Calculations on As incorporated on the S sublattice in a sheet of GaS (with 5.56% arsenic and +1.2% equibiaxial strain in the sheet plane) with HSE03 yield a computed largest gap near E_F of 1.783 eV, a computed energy gap between occupied and unoccupied states of 0.654 eV, a total spin moment per cell of 1 μ_B and a largest atomic spin magnetic moment of 0.259 μ_B. Calculations on Ga3Te4 in Fd-3m with PET-MAD-S 1.6 (machine-learned potential) yield an E_f of -0.2 eV per atom. With HSE06, we obtain for a (110)-oriented surface of c-BP (d_slab = 9.6 Å) a VBM depth below vacuum of 6.1 eV. With PBE, we obtain for a (11-20)-oriented surface of Si2CGe in P3m1, No. 156 (d_slab = 8.6 Å) a VBM depth below vacuum of 4.5 eV. Calculations on a (10-10)-oriented surface of Re2C in P63/mmc, No. 194 (d_slab = 5.0 Å) with PBEsol yield a WF of 4.7 eV. Calculations on a (10-10)-cut slab of GaSb (about 11 Å thick, with arsenic in place of the outermost antimony) with HSE06@PBE yield a VBM depth below vacuum of 5.0 eV. With LDA, we obtain for MoN in I4/mmm, No. 139 a density of states within about 0.2 eV of the Fermi energy of 0.448 states/eV per atom. With HSE06+D3(BJ), we obtain for a (11-20)-oriented surface of Li4AuCuSb2 in R3m, No. 160 (d_slab = 11.3 Å) an E_vac − E_CBM of 3.2 eV. Calculations on a (100)-oriented surface of InCu3O2 in P2, No. 3 (d_slab = 9.1 Å) with PBE+U (remark: doubtful: it includes the strain energy of another functional's geometry) yield a surface formation energy of 0.5 J/m^2. With LDA, we obtain for Pb substituting for In (site 3 of 3) in In3GaO6 in R3 (1 in 12) a computed largest gap near E_F of 0.821 eV and a computed energy gap between occupied and unoccupied states of 0.000 eV. With PET-OMAD-S (machine-learned potential), we obtain for WSiC2 in P3m1, No. 156 a K_0 of 226 GPa. Calculations on a neutral Hf vacancy in HfSnO4 in P-421m (48-atom cell, from the pure elements) with MACE-MPA-0 (machine-learned potential) yield a ΔE_f of 16.7 eV. With HSE06@PBE, we obtain for a two-dimensional structure of WSeTe in P63mc, No. 186 (1L) (remark: doubtful) a VBM depth below vacuum of 5.3 eV. Calculations on a neutral Co-on-Si antisite defect in LaCoSi in P4/nmm, No. 129 (24-atom cell, chemical potentials of the pure elements) with r2SCAN (remark: doubtful: it includes the strain energy of another functional's geometry) yield a ΔE_f of 3.3 eV. Calculations on a (100)-oriented surface of ordered RhGe0.5Si0.5 in Pmn21, No. 31 (d_slab = 9.6 Å) with PET-OMat-S (machine-learned potential) yield a surface formation energy of 1.5 J/m^2. With LDA, we obtain for a (100)-oriented surface of In6Al in C2/m, No. 12 (d_slab = 5.8 Å) a WF of 4.2 eV. Calculations on the (111) surface of L12 LaPb3 in Pm-3m (11.5 Å film) with PBE yield a surface formation energy of 0.5 J/m^2. With r2SCAN+SOC, we obtain for Ga7As2P2Sb3 in P1, No. 1 an excess enthalpy over a mechanical mixture of R3 Ga7As4Sb3 and R3 Ga7P4Sb3 of 1.198 meV per atom. With rev-vdW-DF2, we obtain for W2Se3Te in P-3m1 an a-axis length of 3.359 angstrom and a lattice parameter c of 26.72 angstrom. Calculations on ordered Zn0.5Cd0.5In2O4 in F-43m, No. 216 with BLYP (remark: doubtful) yield a hole effective mass (harmonic mean over directions) of 4.044 mₑ. Calculations on CaCdAsI in Pmm2, No. 25 with WC yield a cell volume per atom of 37 A^3/atom. With PET-OMat-S (machine-learned potential), we obtain for a (10-10)-oriented surface of ZrN in P63/mmc, No. 194 (d_slab = 11.0 Å) a surface formation energy of 1.5 J/m^2. With PBEsol, we obtain for vanadium incorporated on the Cd sublattice in ordered Cd0.5Hg0.5S0.5Te0.5 in P3m1, No. 156 (11.1% V-doped, at a (0001) biaxial strain of +0.8% (ordered structure's axes)) an a-axis length of 4.408 angstrom, a lattice parameter c of 7.094 angstrom, an avg. dopant–NN distance (4 neighbors) of 2.528 angstrom and a ΔV_atom/V_atom of -0.533 %. With PBE+D3, we obtain for a neutral In monovacancy (site 3 of 4) in ordered InP0.75Sb0.25 in P3m1, No. 156 (supercell size: 32 atoms) (remark: doubtful: the moment doesn't fit the electron count, so bands are partly filled on this k-mesh) a computed energy gap between occupied and unoccupied states of 0.000 eV.